First-principles data

Within DFT-HSE06, monoclinic C₄HF₃N₂O (space group P2₁/c, No. 14) is found to have a computed Eg (direct) of 4.18 eV and a computed band-gap energy (incl. SOC) of 4.18 eV.